According to MS0, a Sb-on-Sn substitution (3-fold site) in Sn2Ge2STe3 in R3m (1 out of 8) (remark: doubtful: it includes the strain energy of another functional's geometry) has a substitutional energy of 1.15 eV.
According to r2SCAN meta-GGA, Au3Pd22Cu2Y9 in P1 (middle dopant–dopant configuration) has an electronic DOS in a window of about ±0.4 eV centered on the Fermi energy of 0.391 states/eV per atom.
According to DFT (PBEsol), a neutral O self-interstitial in AlIn3Cu4O8 in C2/m (supercell size: 32 atoms, reference: pure elements) has an energy of formation of -0.54 eV.
At the DFT (PBEsol) level, a neutral Al vacancy (4-fold site) in AlGaS3 in P1 (30-atom supercell) (remark: doubtful: it relaxed to a cell whose proportions differ from the given one's by over 8%) shows a net μ_spin per cell of 1 μB and a maximum spin magnetic moment on a single atom of 0.244 μB.